Simulation summary

| Crystal | System | Functional | Remark | Result |
|---|---|---|---|---|
| isolated slab of 6 cation layers cleaved from bulk rutile TiO<sub>2</sub> (P42/mnm) along the (110) plane | (2×1) surface supercell, unpassivated, 2 Gd_Ti + 1 V_O per 38 Å², dopants in the central layers | r2SCAN+rVV10 | not checked against measurements; the k-mesh can miss a band edge; 4f levels left out | ionization energy of the surface with the higher vacuum level 7.80 eV; ionisation energy I measured to the lower of the slab's two vacuum levels 7.07 eV; electron affinity E<sub>ea</sub> of the termination with the higher vacuum energy 5.91 eV; electron affinity of the surface with the lower vacuum level 5.18 eV; calculated E<sub>gap</sub> (counting any surface states) 1.89 eV |
| substrate-free HfO<sub>2</sub> film with a thickness of 6 cation layers, cut parallel to the (010) plane of the polar Pca21 crystal | P ∥ c, bare 2×1 slab cell, 2 Y-for-Hf substitution(s) and 1 O vacancy per 53 Å², dopants mid-film | one-shot HSE06 on r2SCAN+rVV10 orbitals and geometries | not checked against measurements; includes the doped film's leaving its phase; the k-mesh can miss a band edge | ionization potential, face with the higher vacuum level before doping 8.62 eV; I<sub>P</sub> at the lower-vacuum-level face (pre-doping) 8.97 eV; EA of the face with the higher vacuum level before doping 3.45 eV; electron affinity of the surface that had the lower vacuum level before doping 3.80 eV; calculated E<sub>gap</sub> (counting any surface states) 5.17 eV |